Computed values

Q: What does hybrid DFT (HSE06) give for the Ta–N complex (Ta(Zr)–N(O)) in monoclinic ZrO2 (P21/c, no. 14) (charge -1, spin 1/2, on the O site with 4 Zr at a mean 2.21 Å, about C1 symmetry, nucleus: O with 1 Ta at 2.13 Å and 3 Zr at 2.19 to 2.28 Å, 2.13 Å from the atom with the most spin)?
A: The oxygen-17 hyperfine interaction tensor eigenvalue closest to zero is 5.41 MHz, the ¹⁷O HFC principal value A_ii (second largest in magnitude) is 6.97 MHz, the ¹⁷O HFC principal value A_ii (greatest in magnitude) is -8.08 MHz and the core spin-polarisation contribution to A_iso(¹⁷O) is 2.16 MHz.

Task: estimate the hybrid DFT (HSE06) result for the Y–N complex (Y(Hf)–N(O)) in m-HfO2 (charge -1, spin 1/2, on the O site with 4 Hf at a mean 2.20 Å, about C1 symmetry, nucleus: O with 3 Hf at 2.13 to 2.19 Å and 1 Y at 2.24 Å, 2.73 Å from the atom with the most spin) (remark: this charge is never the stable one).
Answer: oxygen-17 hyperfine interaction tensor eigenvalue closest to zero -2.77 MHz, ¹⁷O HFC principal value A_ii (second largest in magnitude) -3.00 MHz, ¹⁷O HFC principal value A_ii (greatest in magnitude) -14.5 MHz and core spin-polarisation contribution to A_iso(¹⁷O) 2.89 MHz